First-principles data

Calculations on monoclinic Mg3AgAu in #12 with DFT-r2SCAN yield an ε2 at 3 eV excluding the intraband (Drude) term of 5.2 and an ε2 at 5 eV excluding the intraband (Drude) term of 2.1.
Calculations on orthorhombic SrNiZn2Ga in #44 with DFT-r2SCAN yield an ε2 at 3 eV excluding the intraband (Drude) term of 11 and an ε2 at 5 eV excluding the intraband (Drude) term of 5.3.
With DFT-r2SCAN, we obtain for monoclinic La8RuAg2 in #12 an ε2 at 3 eV excluding the intraband (Drude) term of 9.8 and an ε2 at 5 eV excluding the intraband (Drude) term of 4.7.
Calculations on CaRh3Sn2 in P6mm with DFT-r2SCAN yield an ε2 at 0.5 eV excluding the intraband (Drude) term of 25, an ε2 at 0.75 eV excluding the intraband (Drude) term of 13, an ε2 at 1 eV excluding the intraband (Drude) term of 15, an ε2 at 1.25 eV excluding the intraband (Drude) term of 23, an ε2 at 1.5 eV excluding the intraband (Drude) term of 20 and an ε2 at 2 eV excluding the intraband (Drude) term of 12.
With DFT-r2SCAN, we obtain for cubic ScZrRu2 in #225 an ε2 at 0.5 eV excluding the intraband (Drude) term of 34, an ε2 at 0.75 eV excluding the intraband (Drude) term of 25, an ε2 at 1 eV excluding the intraband (Drude) term of 8.4, an ε2 at 1.25 eV excluding the intraband (Drude) term of 8.1, an ε2 at 1.5 eV excluding the intraband (Drude) term of 21 and an ε2 at 2 eV excluding the intraband (Drude) term of 19.
With DFT-r2SCAN, we obtain for chalcopyrite TlCuS2 an ε2 at 3 eV excluding the intraband (Drude) term of 4.3 and an ε2 at 5 eV excluding the intraband (Drude) term of 7.4.
With DFT-r2SCAN, we obtain for ZrCrAl5 in P4/mmm an ε2 at 0.5 eV excluding the intraband (Drude) term of 25, an ε2 at 0.75 eV excluding the intraband (Drude) term of 26, an ε2 at 1 eV excluding the intraband (Drude) term of 18, an ε2 at 1.25 eV excluding the intraband (Drude) term of 17, an ε2 at 1.5 eV excluding the intraband (Drude) term of 15 and an ε2 at 2 eV excluding the intraband (Drude) term of 16.
Calculations on rhombohedral Sc4Pt3Zn in #166 with DFT-r2SCAN yield an ε2 at 3 eV excluding the intraband (Drude) term of 5.5 and an ε2 at 5 eV excluding the intraband (Drude) term of 14.
With DFT-r2SCAN, we obtain for monoclinic Zr2Ta in #12 an ε2 at 3 eV excluding the intraband (Drude) term of 15 and an ε2 at 5 eV excluding the intraband (Drude) term of 12.
With r²SCAN+rVV10, we obtain for monoclinic Ra2NiSb2 in #12 an ε2 at 3 eV excluding the intraband (Drude) term of 7.6 and an ε2 at 5 eV excluding the intraband (Drude) term of 6.5.
With r²SCAN+rVV10, we obtain for trigonal La3SbTe2 in #164 an ε2 at 3 eV excluding the intraband (Drude) term of 6.4 and an ε2 at 5 eV excluding the intraband (Drude) term of 8.6.
With DFT-r2SCAN, we obtain for 312 MAX phase Ti3GeC2 an ε2 at 3 eV excluding the intraband (Drude) term of 15 and an ε2 at 5 eV excluding the intraband (Drude) term of 12.
Calculations on tetragonal Nb2Ru5GaSi2 in #127 with DFT-r2SCAN yield an ε2 at 0.5 eV excluding the intraband (Drude) term of 14, an ε2 at 0.75 eV excluding the intraband (Drude) term of 25, an ε2 at 1 eV excluding the intraband (Drude) term of 29, an ε2 at 1.25 eV excluding the intraband (Drude) term of 29, an ε2 at 1.5 eV excluding the intraband (Drude) term of 33 and an ε2 at 2 eV excluding the intraband (Drude) term of 24.
With DFT-r2SCAN, we obtain for LiRhCu6 in P-6m2 an ε2 at 0.5 eV excluding the intraband (Drude) term of 84, an ε2 at 0.75 eV excluding the intraband (Drude) term of 43, an ε2 at 1 eV excluding the intraband (Drude) term of 36, an ε2 at 1.25 eV excluding the intraband (Drude) term of 34, an ε2 at 1.5 eV excluding the intraband (Drude) term of 28 and an ε2 at 2 eV excluding the intraband (Drude) term of 23.
Calculations on tetragonal Mn4Zn5 in #139 with DFT-r2SCAN yield an ε2 at 0.5 eV excluding the intraband (Drude) term of 42, an ε2 at 0.75 eV excluding the intraband (Drude) term of 40, an ε2 at 1 eV excluding the intraband (Drude) term of 34, an ε2 at 1.25 eV excluding the intraband (Drude) term of 28, an ε2 at 1.5 eV excluding the intraband (Drude) term of 24 and an ε2 at 2 eV excluding the intraband (Drude) term of 21.
With DFT-r2SCAN, we obtain for hexagonal La2PdGa3 in #194 an ε2 at 0.5 eV excluding the intraband (Drude) term of 57, an ε2 at 0.75 eV excluding the intraband (Drude) term of 46, an ε2 at 1 eV excluding the intraband (Drude) term of 40, an ε2 at 1.25 eV excluding the intraband (Drude) term of 31, an ε2 at 1.5 eV excluding the intraband (Drude) term of 27 and an ε2 at 2 eV excluding the intraband (Drude) term of 30.